GGA-PBEsol predicts that the neutral Sb vacancy (V_{Sb}) (site 3 of 6) in In2GaSb3 (space group P3m1) (36-atom simulation cell, with respect to the elemental phases) (remark: doubtful) has a formation energy of 2.24 eV.
r²SCAN predicts that neutral Ca on the Ba site (Ca_{Ba}) (site 1 of 2) in Ba3CaFe2O9 (space group P-3m1) (30-atom simulation cell, with respect to the elemental phases) has a formation energy of 0.50 eV.
SevenNet-0+D3(BJ) (machine-learned potential) predicts that a neutral I vacancy (site 1 of 2) in NbOBrI2 (space group C2) (30-atom cell, from the pure elements) has a formation energy of 1.21 eV.
GGA-PBEsol predicts that neutral Se on the In site (Se_{In}) in a sheet of InSe2 (24-atom cell, In-rich growth conditions) has a formation energy of 2.53 eV.
r2SCAN+rVV10 gives neutral In on the Al site (In_{Al}) in ordered In0.75Al0.25As (space group P3m1) (32-atom simulation cell, with respect to the elemental phases) a formation energy of 0.32 eV.
r²SCAN gives a neutral C interstitial defect (C_{i}) in Ti3RhZn2 (space group P4mm) (24-atom simulation cell, with respect to the elemental phases) a formation energy of -0.25 eV.
LDA predicts that neutral Ge on the Ti site (Ge_{Ti}) in half-Heusler TiPdGe (24-atom simulation cell, with respect to the elemental phases) has a formation energy of 2.11 eV.
LDA gives neutral Y on the Ir site (Y_{Ir}) (next to 3 Y and 6 Zn) in YIrZn (space group P31m) (27-atom simulation cell, with respect to the elemental phases) (remark: doubtful: it includes the strain energy of another functional's geometry) a formation energy of 2.37 eV.
r2SCAN+rVV10 predicts that the neutral Fe vacancy (V_{Fe}) (site 1 of 6) in MnFe14Zn (space group Cmmm) (32-atom simulation cell, with respect to the elemental phases) (remark: doubtful: it includes the strain energy of another functional's geometry) has a formation energy of 1.88 eV.
vdW-DF3-opt2 gives the neutral Ge vacancy (V_{Ge}) (next to 2 Ge and 2 Si) in Si3Ge2Sn (space group P1) (48-atom simulation cell, with respect to the elemental phases) (remark: doubtful: it includes the strain energy of another functional's geometry) a formation energy of 0.94 eV.
r²SCAN gives a neutral Ga vacancy (site 1 of 3) in Ga3AlP3Sb (space group Pmm2) (32-atom cell, from the pure elements) (remark: doubtful) a formation energy of 2.64 eV.
r2SCAN+SOC gives a neutral Pd vacancy in RhPd3 (space group Pm-3m) (32-atom cell, Rh-rich) a formation energy of 1.43 eV.